First-principles data

Calculations on InGaAlN3 [No. 156] with DFT (PBE) yield a volume of 12.7 Å^3/atom.